First-principles data

* In15AlTe8Se16 (space group Cm): HSEsol net spin moment 0.00 Bohr magnetons per atom
* tetragonal MnCo5Al4 (space group P4/mmm, tetragonal): r²SCAN (remark: the magnetic order is undecided) net spin moment 0.48 Bohr magnetons per atom